Calculated properties

According to scalar-relativistic PBE0, an isolated pair of neutral La and W atoms (lowest electronic state found, relative to the separate atoms) (remark: not checked against measurements) has an interatomic potential at 0.9 Å of 493.0 eV and an interatomic potential at 1 Å of 307.5 eV.